Calculated properties

1. the bcc W(110) / FeB-type TiSi(010) junction, listed from the bottom up, matched at 9:2 surface cells, strained by up to 2.5%, each crystal's close-packed rows turned from the last one's by 4°: LAK + Landauer transport (remark: the same calculation in r2SCAN missed its lab check on sharp joins of pure metals; an idealized interface) resistance-area product 5.90 fΩ m², 1 − T̄ for electrons incident from the lower W (T̄ = mean transmission probability) 83.3 %, mean electron reflection probability for incidence from the upper TiSi 54.5 %, ballistic Landauer conductance per unit area 0.1167 ×10¹⁵ S/m²
2. HCHO adsorbed on Si-terminated Mo3Si(110): RPBE//rev-vdW-DF2 (remark: the same calculation in rev-vdW-DF2 missed its lab check) adsorption energy E_ads (negative = bound) -0.66 eV, E_form (ref. CH4(g), H2O(g), H2(g)) 1.71 eV
3. α-cristobalite SiO2(101) surface with 4.9 single silanols/nm², etch step (*O)3GeF + HF(g) + H2O(g) → (*O)2GeF2 + *OH + H2O(g) (HF breaking the Ge-O back bond, with H2O as the proton's relay; Ge in place of the reacting Si atom), 1.63 nm² cell: rev-vdW-DF2//r2SCAN+rVV10 (remark: r2SCAN+rVV10 missed its lab check on barriers; a barrierless path may exist; a higher saddle may lie on the way; a lower path may exist; the saddle covers only a later part of the step) Ea (from the adsorbed state) 1.02 eV, TS energy relative to isolated reactants -0.31 eV
4. SiH2Cl2/Rh(211): r2SCAN+rVV10//rev-vdW-DF2 (remark: the same calculation in rev-vdW-DF2 missed its lab check on binding energies; the slab's lower magnetic state isn't used) ΔG_ads (harmonic approximation, 200 °C, 10 Pa) 0.10 eV, ΔG_ads (harmonic approximation, 300 °C, 10 Pa) 0.34 eV, ΔG_ads (harmonic approximation, 400 °C, 10 Pa) 0.58 eV
5. single Cs atom on freestanding graphene containing a 21.8° tilt grain boundary composed of 5-7 rings: HSE06+rVV10 on r2SCAN+rVV10 geometries (remark: the same calculation in r2SCAN+rVV10 missed its lab check) depth of the deepest binding site below the free-atom energy (positive if bound) 2.17 eV, ETS (through-sheet penetration, free atom = 0) 14.49 eV, most favorable site energy, adatom on the perfect sheet as reference -0.52 eV, energy at the through-sheet saddle point with respect to an adatom on the defect-free sheet 16.14 eV
6. B3 aluminum monophosphide, Ni incorporated on the Al sublattice (Ni_Al): r2SCAN (remark: this charge state isn't settled) Bader charge on Ni for defect charge state q = +2 0.35 e
7. 4H-carborundum (No. 186), vacancy–As defect pair (V_C–As_Si), 4H polytype, charge 0, spin 1/2, on the hexagonal site of Si and the quasi-cubic site of C, about Cs symmetry, nucleus: C with 4 Si at 1.87 to 1.91 Å, 4.8 Å from the atom with the most spin, mean of 2 alike: r2SCAN on HSE06 geometries ∫(ρ↑ − ρ↓) dV over the atom's Voronoi cell 0.040 electrons
8. a-Al2O3 surface covered with fluorine at 7.2 atoms/nm², RuO4 adsorbed, 1.11 nm² cell: transition-state theory on optB88-vdW//r2SCAN+rVV10 (remark: not checked against measurements; one patch of a glass that a learned potential made; the slab has a lower form) Arrhenius Ea for molecular desorption at 250 °C 0.79 eV, log10 of the rate coefficient for molecular desorption in s⁻¹ at 150 °C 6.6, log10 of the rate coefficient for molecular desorption in s⁻¹ at 250 °C 8.5, log10 of the rate coefficient for molecular desorption in s⁻¹ at 350 °C 9.7, log10 of the rate coefficient for molecular desorption in s⁻¹ at 450 °C 10.5
9. gaseous SnCl2(NH2), name: amidodichlorotin: PBE0-D3(BJ)//ωB97X-D3(BJ) (remark: not checked against measurements) vertical ionisation energy (VIE) 8.84 eV, adiabatic ionization energy 8.04 eV, electron affinity at the fixed neutral geometry 2.48 eV, EA_ad 3.28 eV, vertical detachment energy of the anion 3.95 eV
10. the aqueous cleavage of the Ge-H bond of GeH(GeH3)2-H (a cluster model of germanium) by HF, 3 further explicit waters, etchant at 1 mol/L, direct path with no adduct: ωB97M-V/SMD//B3LYP-D4 (remark: this method missed its lab check) Gibbs free energy of association of the separated reactants into the reactant complex at 25 °C 28.4 kJ mol⁻¹, Gibbs free energy of activation for Ge–F bond formation, Ge–H bond cleavage and 4 H transfers at 25 °C relative to the separated reactants 145.4 kJ mol⁻¹, ΔGPC relative to isolated reactants (T = 25 °C) 16.3 kJ mol⁻¹
11. V2N (P-31m), interstitial H, most stable site, H taken from H2 gas: PBEsol on rescaled r2SCAN geometries (remark: not checked against measurements) heat of solution without zero-point correction -0.28 eV, ΔE_sol (with r2SCAN ZPE correction) -0.24 eV
12. bixbyite diindium trioxide, H–N defect pair (H_i–N_O), charge 0, C1 symmetry: PBEsol at r2SCAN's lattice H···O distance from the defect H atom to the nearest acceptor it points toward 1.97 angstrom, N–H bond length at the defect 1.042 angstrom
13. interstitial O near the Si(001)/Si4O5N2 interface, 0.8 Å into the Si from interface 2, bonded to 2 Si at charge 0: TASK (remark: one site in one model; shallow levels aren't counted) stable charge state throughout the Si band gap 0.00 e
14. H2O adsorbed on Cl-terminated Ge(100)-(2×1) with one Cl per dimer atom, coverage 0.78 per nm², intact: r2SCAN+rVV10 Q_Bader(adsorbate), net -0.02 e, vacuum level shift upon adsorption -0.19 eV
15. ordinary near-interfacial Si–Si bond in a SiO2-on-Si0.75Ge0.25(001) stack (Si0.75Ge0.25 strained to a∥ = a_Si), 1.6 Å into the Si0.75Ge0.25 from interface 1, total charge 0, reaction: Si-Si + H2 → Si-H + H-Si: r2SCAN (remark: one path at one site in one model; not checked against measurements) ETS − EFS 1.58 eV
16. P21/c HfO2 with 12.5% of the cations replaced by Y, charge-balanced by O vacancies at 3.12% site concentration, clamped to the polar phase's (001) plane at 0% biaxial strain, in its own lowest orientation, one quasi-random Hf28Y4O62 cell: r2SCAN (remark: not checked against measurements) minimum pseudocubic lattice parameter 5.069 angstrom, length of the middle pseudocubic axis 5.261 angstrom, max(apc, bpc, cpc) 5.317 angstrom
17. the aqueous equilibrium [AsO(OH)3] ⇌ [AsO2(OH)2]⁻ + H⁺: r2SCAN-D4/SMD//B3LYP-D4 with 12 explicit outer waters (remark: the same calculation in ωB97M-V/SMD missed its lab check; the method's mean absolute error on like measurements is 2.6 log units) acidity constant pK_a at 25 °C 2.1
18. S-doped InP (F-43m, 6.1×10²⁰ cm⁻³, 3.12% of P sites substituted), periodic array of neutral dopants, at the undoped r2SCAN+rVV10 lattice, no spin-orbit coupling: LAK on r2SCAN geometries (remark: not checked against measurements) doped-to-undoped band velocity ratio at the Fermi surface, corrected for supercell band folding 0.97, spectral weight of the band crossing EF after unfolding 97 %, S-projected weight of the band at EF 2.1 %, fraction of the band on the replaced host atom prior to doping, at the Fermi surface 1.3 %
19. an isolated pair of neutral Ti and Sn atoms, lowest electronic state found, relative to the separate atoms: scalar-relativistic ωB97M-V (remark: not checked against measurements) interaction energy at a separation of 1.2 Å 72.27 eV, interaction energy at a separation of 1.3 Å 48.34 eV, interaction energy at a separation of 1.4 Å 32.38 eV, interaction energy at a separation of 1.5 Å 21.42 eV, interaction energy at a separation of 1.6 Å 14.16 eV, interaction energy at a separation of 1.8 Å 5.943 eV
20. gas-phase dissociation B(CF3)3⁺ (rearranged) → B(CF3)2 + CF3⁺: ωB97M-V//ωB97X-D3(BJ) (remark: not checked against measurements; the ion is at best metastable) energy of dissociation at 0 K 3.11 eV
21. native oxide of Co metal (wurtzite CoO(0001) model, 5.7 bridging OH groups per nm²), reaction OH* + EtOH → OEt* + H2O (EtOH = ethanol), 1.40 nm² cell: r2SCAN+rVV10 length of the Co-O bond created by the reaction, measured in the product 1.86 angstrom
22. bare monoclinic HfO2(-111), one impact of a neutral 5 eV F atom, incident along the normal, aimed at a point 0.1 Å from the highest Hf atom, on a line that passes 1.69 Å from O at the top and 0.10 Å from Hf 0.9 Å below the top, slab at 0 K, at the moment of the greatest force on the projectile: r2SCAN molecular dynamics (remark: the total energy wasn't well conserved; one trajectory, not a mean) kinetic energy E_kin of the bombarding particle 0.37 eV
23. glassy InGaZnO4, O atom (bonded to 2 In, 1 Ga and 1 Zn at 1.86 to 2.40 Å), defect-free, quenched sample 5: HSE06 on r2SCAN geometries (remark: such values missed their lab check; a learned potential made the glass; the sign means little, as η is near 1) C_Q(¹⁷O) -1.92 MHz
24. C vacancy with N in place of Si beside it near the interface of SiO2 on the polar faces of 4H-SiC, 3.8 Å into the 4H-SiC from interface 1, the Si face, (0001), of 4H-SiC against SiO2: HSE06 (remark: one site in one model; the defect moves or rebonds away from this site; includes a wider rearrangement of the stack; a broken-symmetry spin state; this method missed its lab check) ε(0/-1) − E_VBM, 4H-SiC 1.54 eV
25. dissociation of adsorbed HCOOH into adsorbed COOH and H on Ir(211): non-spin-polarized r2SCAN+rVV10//rev-vdW-DF2 (remark: the same calculation in rev-vdW-DF2 missed its lab check; these minima needn't be the lowest) ΔE‡_fwd relative to the local minimum adjoining the TS on the reactant side 0.012 eV, reverse barrier from the local minimum just after the transition state 1.182 eV
26. gaseous NCl2⁺, singlet, cation of: nitrogen dichloride: ωB97X-D3(BJ) N Hirshfeld charge 0.11 e, q_Hirshfeld per Cl atom 0.44 e
27. amorphous ternary oxide containing gallium and zinc in a mole ratio of 2 to 1, O atom (bonded to 3 Ga; 2.66 Å from the defect) at an O vacancy holding two H (charge +2; as one H on metal and a hydroxyl; the missing O was bonded to 3 Ga; nearest metals Ga at 1.6 Å, Ga at 2.0 Å, Ga at 2.3 Å, Zn at 3.1 Å and Ga at 3.2 Å): r2SCAN (remark: not checked against measurements; a learned potential made the glass; without the cell's charged background, about 0.2 eV higher per unit of positive charge; with the core hole its sign may differ) initial-state O 1s core-level binding energy shift relative to the O average in the defect-free film 0.40 eV, initial-state ΔBE(O 1s) vs. the same atom without the defect 0.13 eV
28. near-interface W_Ga plus H in an a-SiO2/a-InGaZnO4 stack, 2.7 Å into the amorphous InGaZnO4 from interface 1: HSE06 (remark: one site in one model) net spin magnetic moment in charge state 0 2 μB, Hirshfeld spin moment of the W atom carrying the most spin, charge state 0 1.50 μB
29. additional Ru atom in phosphosilicate glass (PSG) containing one P atom for every eight Si atoms, charge 0, mean over cells' lowest sites: r2SCAN (remark: this method missed its lab check; the glass is a bond-switching model) nearest-neighbour distance from Ru 1.94 angstrom
30. Os (P63/mmc), dissolved Mo: r2SCAN (remark: this method missed its lab check on differences between solutes) equilibrium vacancy-mechanism diffusion activation energy Q, measured from its lowest-energy site 6.48 eV
31. diamond cubic Si (Fd-3m), Cu on Si's site, charge 0, spin 1/2, about Cs symmetry, nucleus: Si with 4 Si at 2.35 to 2.36 Å, 3.86 Å from the atom with the most spin, mean of 2 alike: DD-PBE0 on HSE06 geometries (remark: not the lowest state that a search found; not HSE06's ground state; may be spin-contaminated; sensitive to the k-mesh; the isotropic part lacks core polarization) isotropic hyperfine constant a(²⁹Si) -12.2 MHz, axial spin-dipolar term b of the ²⁹Si A-tensor (A∥ = a_iso + 2b) -4.04 MHz
32. CoCp(CO)2 adsorbed on bare Cu2O(111), coverage 0.81 per nm², intact: RPBE-D3//r2SCAN+rVV10 (remark: not checked against measurements; the surface is metastable, as it has a lower form; a bond of the surface opens) adsorption energy (negative if bound) -1.45 eV